With DFT (r2SCAN), we obtain for an O atom (bonded to 3 Ga; 2.73 Å from the defect) at an O vacancy (charge 0; the missing O was bonded to 3 Ga; nearest metals Ga at 1.6 Å, Ga at 1.6 Å, Ga at 2.7 Å, Ga at 3.1 Å and Ga at 3.6 Å) in am-Ga₂O₃ (remark: not checked against measurements; a learned potential made the glass; with the core hole its sign may differ) an initial-state O 1s core-level binding energy shift relative to the O average in the defect-free film of -0.50 eV and an O 1s binding energy shift in the initial-state approximation, relative to the same atom without the defect of -0.26 eV. With r2SCAN+rVV10, we obtain for a normal Ga-O bond in the near-interface region of HfO₂ on GaN(0001) (0.0 Å into the GaN from interface 1, the Ga face, (0001), of GaN against HfO2, total charge 0, reaction: among the atoms of Ga-O + H2, a step that breaks O-Hf, O-Hf, Hf-O, Hf-O, Hf-H, Hf-O, O-Hf and H-H and forms O-H, O-Hf, Hf-O, O-Hf, Hf-O, Hf-O, Hf-H and Hf-O) (remark: one path at one site in one model; a more direct path may be much lower; may include a change elsewhere in the stack; the top is that of the reactants' approach, before the bond breaks; not checked against measurements) an activation barrier in the forward direction of 0.08 eV and an activation energy for the reverse reaction, E_a,r of 0.17 eV. With LAK on r2SCAN geometries, we obtain for an O atom (bonded to 3 Ga at 1.83 to 1.88 Å) in a-GaZnO (Ga:Zn = 5:1) (defect-free quenched configuration #5) (remark: such values missed their lab check; a learned potential made the glass) a ¹⁷O quadrupole coupling constant (C_Q) of 5.48 MHz. With rev-vdW-DF2, we obtain for Ti(N(CH3)2)2Cp adsorbed on Si/Ti-terminated C54-TiSi2(131) (axes a < b < c) (remark: this method missed its lab check) a reaction energy to form it from solid titanium and gaseous CH₄, NH₃ and H₂ of 4.44 eV. Calculations on an In atom (neighbours O at 2.02, 2.02, 2.13 and 2.17 Å; nearest metal Zn at 3.23 Å; 2.23 Å from the defect) at an O vacancy (charge +2; the missing O was bonded to 2 In and 2 Zn; nearest metals Zn at 2.1 Å, In at 2.2 Å, In at 2.4 Å, Zn at 3.1 Å and In at 3.8 Å) in a-In–Ga–Zn–O with cation ratio In:Ga:Zn = 3:1:1 with r2SCAN ΔSCF (remark: not checked against measurements; a learned potential made the glass; without the cell's charged background, about 0.2 eV higher per unit of positive charge) yield a ΔBE(In 3d) relative to the In mean in the defect-free film of 0.80 eV. Calculations on Al(EtCp)Cl2 adsorbed on Al-terminated Ni2Al3(10-11) with r2SCAN+rVV10//rev-vdW-DF2 (remark: the same calculation in rev-vdW-DF2 missed its lab check on binding energies) yield a ΔG_ads (harmonic approximation, 200 °C, 10 Pa) of -1.18 eV, a ΔG_ads (harmonic approximation, 300 °C, 10 Pa) of -0.91 eV and a ΔG_ads (harmonic approximation, 400 °C, 10 Pa) of -0.65 eV. With r2SCAN ΔSCF on HSE06 geometries, we obtain for a Ga atom (bonded to 4 N at 1.94 to 1.96 Å; 1.9 Å from the defect's centre; 1.6 Å into the Al0.25Ga0.75N from the interface at the N face (000-1) of Al0.25Ga0.75N) at an N dangling bond (backed by three Ga) (charge 0; spin moment 1 μB; 1.2 Å into the Al0.25Ga0.75N from the interface at the N face (000-1) of Al0.25Ga0.75N) in a stack of Al2O3 on Al0.25Ga0.75N(0001) (remark: atoms' shifts narrowly missed their lab check; one small model of the interface; the glass has partly ordered; the mean of any spin-split line) a ΔE_B(Ga 2p) with respect to the mean E_B inside the Al₀.₂₅Ga₀.₇₅N without the defect of 0.16 eV. With r2SCAN ΔSCF on r2SCAN+rVV10 geometries, we obtain for an O atom (bonded to O, and to Si of the surface) of intact adsorbed O3 on bare Si0.5Ge0.5(100), with buckled dimers (p(2×2)) (coverage 0.82 per nm²) (remark: one random arrangement of the alloy; at best metastable, as a reacted form is lower; less sure, as electrons probably drifted into a level that the hole pulls down) an O 1s binding energy (referenced to the vacuum level of the adsorbate-free surface, calibrated to one measured line) of 536.06 eV. Calculations on an O atom (bonded to 4 Hf at 2.05 to 2.64 Å; 3.0 Å from the defect's centre; 5.6 Å into the amorphous HfO2 from the other interface) at an O vacancy with added F (charge +1; 5.5 Å into the amorphous HfO2 from the interface) in a stack of amorphous HfO₂ film on amorphous In₂O₃ with HSE06 ΔSCF (remark: atoms' shifts narrowly missed their lab check; one small model of the interface) yield an O 1s chemical shift relative to the same atom in the absence of the defect of 0.23 eV. Calculations on Ti on Si's site next to interstitial H in β-Si3N4 (P63/m) (net spin 1 μB at charge 0 and 0 μB at charge -1, in a metastable form at charge -1) with HSE06 + one-dimensional multiphonon theory (remark: a lower electronic state was found; such values missed their lab check badly, and real capture can be far faster) yield a direct NMP electron capture cross section, 300 K, charge state 0 of 1.2e-14 cm², a direct NMP electron capture cross section, 150 K, charge state 0 of 1.8e-14 cm², a direct NMP electron capture cross section, 450 K, charge state 0 of 9.2e-15 cm², a nonradiative electron capture coefficient at 300 K, direct multiphonon emission, for a center initially in charge state 0 of 1.7e-07 cm³/s and an activation energy of the electron capture cross-section near 300 K, charge state 0 of -0.02 eV. Calculations on Ca on Al's site next to Zr on Al's site in α-Al2O3 (R-3c) (charge +2, spin 1, about C1 symmetry, nucleus: Al with 6 O at 1.79 to 2.16 Å, 2.16 Å from the atom with the most spin) with hybrid DFT (HSE06) (remark: the isotropic part lacks core polarization) yield a smallest-magnitude principal value of the ²⁷Al hyperfine tensor of -11.6 MHz, an intermediate-magnitude principal component of A(²⁷Al) of -12.3 MHz and an aluminum-27 A-tensor principal value with the largest magnitude of -12.6 MHz. Calculations on a gain peak (mostly the C-H stretch of CH bonded to two C and Ir; the higher in wavenumber of 2 such) in the infrared difference spectrum (after less before, reacting groups only, field normal to the surface, 20 cm-1 line width) of the step RuCp2 → Ru(C5H5)* + C5H5* on clean Ir(111) (supercell cross-section 1.0 nm²) with r2SCAN+rVV10 (remark: not checked against measurements; the product may have lower forms) yield an IR intensity increase ΔI per cell, as one line of the same peak height of 1.3 km/mol. Calculations on a Hf atom (in Cl3Hf; bonded to 3 Cl, and to 2 O of the surface) of reacted HfCl4 (split into Cl3Hf (on Hf and O) and Cl (on Hf)) on clean amorphous HfO₂ surface (0.84 nm⁻² coverage) with r2SCAN on r2SCAN+rVV10 geometries (remark: one small patch, and a learned potential made the glass; other products may be lower) yield a ground-state partial charge on Hf from Bader analysis of 2.45 e, a Bader charge on core-ionised Hf, counting the hole's positive charge of 2.50 e and an increase in the adsorbate's Bader electron population with the core hole (an overestimate of the charge transfer) of 0.41. Calculations on a Zn atom (bonded to 4 O; 2.67 Å from the defect) at interstitial H (charge -1; as H on metal; nearest metals Zn at 1.6 Å, Ga at 1.9 Å, Ga at 2.7 Å, Zn at 2.7 Å and Zn at 3.6 Å) in a-In–Ga–Zn–O with cation ratio In:Ga:Zn = 1:3:2 with HSE06 on r2SCAN geometries (remark: such values missed their lab check; a learned potential made the glass; usually not the lowest form at this charge; the sign means little, as η is near 1) yield a ⁶⁷Zn quadrupolar coupling constant C_Q of -18.0 MHz. With RPBE//rev-vdW-DF2, we obtain for the reaction SiH2Cl2* → SiH2Cl* + Cl* on Co/Si-terminated CoSi(100) precovered with 0.6 iPr-dad per nm² (1.56 nm² cell, iPr-dad: 1,4-diisopropyl-1,4-diazabutadiene) (remark: not checked against measurements; an adsorbed state may be short-lived) a ΔE_rxn (species adsorbed separately) of 0.09 eV. Calculations on Mg and Si co-doped wurtzite Al₀.₆₇Sc₀.₃₃N (2.08% and 2.08% of cation sites, respectively) (zero pressure, one Al₃₀Sc₁₆SiMgN₄₈ SQS) with r2SCAN+rVV10 (remark: this method missed its lab check) yield a kt² of 20.9 %. With r2SCAN on r2SCAN+rVV10 geometries, we obtain for an isolated slab with 8 metal-atom layers built from bulk ferroelectric Pca21 ZrO₂ in the (101) orientation (polarization along c, fluorine substituted for oxygen 2:1 on both surfaces, 3 O replaced per surface per 37 Å² cell) (remark: not checked against measurements; includes the effect of the field from its faces' net charge; it may have no barrier to the lower form; only metastable) a slab excess energy over the bulk crystal and isolated HF and H₂O at 0 K, divided by the combined area of both faces of -1.065 J/m² and a ΔE vs. bulk m-phase (P21/c) and free HF and H₂O at 0 K of -258.0 meV per cation. With r2SCAN with HSE06 band edges, we obtain for Ag substituting for Be in alpha-BeO (under the most favourable growth conditions for the dopant, Δμ_Ag = 0 eV and Δμ_Be = -4.85 eV relative to the elemental phases) (remark: not converged with the cell's size; the defect may not keep this charge in a larger cell; an unsure finite-size correction; not checked against measurements) an E_f(q = +3, E_F = E_VBM) of 2.68 eV. With r2SCAN+rVV10//rev-vdW-DF2, we obtain for AlI3 adsorbed on Al-terminated Al3Ta(110) precovered with 5.7 I per nm² (1.4 nm² cell) (remark: the same calculation in rev-vdW-DF2 missed its lab check on clean surfaces; the layer rearranges into a higher form than its reference, and a lower one may exist; an adsorbed state may be short-lived) an energy of adsorption (negative = exothermic) of -0.10 eV and a change in adsorption energy relative to the clean surface (positive = weaker binding) of 2.65 eV. With DFT-PBEsol, we obtain for the band of the C-C stretch of CH bonded to two C and Cu (mixed with the C-C stretch of CH bonded to two C; the lower in wavenumber of 2 such; one mode per cell) at the reacting site after the step RuCp2 → Ru(C5H5)* + C5H5* on clean Cu(111) (supercell cross-section 0.9 nm²) (remark: the product may have lower forms) a ⟨d⟩ of the stretching bonds of 1.433 Å. Calculations on Sn single atom + V_Se(top) + V_Se(bottom), nearest pair, in free-standing 1T-HfSe₂ monolayer (landing site, 46 atoms in the sheet supercell) with HSE06+rVV10 on r2SCAN+rVV10 geometries (remark: the spin state depends on the k-mesh) yield a HOMO level, with the atom-side vacuum level as zero of -4.99 eV and a LUMO level, with the atom-side vacuum level as zero of -4.70 eV. Calculations on initially bare Nb(110), after adsorbing 13.0 I per nm² (0.92 nm² cell) with rev-vdW-DF2//r2SCAN+rVV10 (remark: a rebuilt layer, which a real surface needn't reach; r2SCAN+rVV10 missed its lab check on level shifts) yield a work function Φ of 4.95 eV and a work function change relative to the unmodified surface of 0.23 eV. With r2SCAN+rVV10, we obtain for Cd-substituted ZnS in the layered hexagonal phase, kept flat, with Cd at 4.17% cation-site occupancy (zero pressure, one Zn₄₆Cd₂S₄₈ SQS) a Q_Bader(Zn), mean of 1.00 e, a Q_Bader(Cd), mean of 0.97 e and a Q_Bader(S), mean of -1.00 e. Calculations on the reaction H2 → H* + H* (dissociative adsorption) on bare GaAs film surface, (110) orientation (periodic surface cell, 1.35 nm²) with ωB97M-V//r2SCAN+rVV10 (remark: not checked against measurements) yield a precursor-state adsorption energy before reaction (negative = bound) of -0.12 eV, an energy of reaction, from isolated reactants to product of 0.31 eV and an energy of reaction from isolated reactants to product, at the best site identified of -0.23 eV.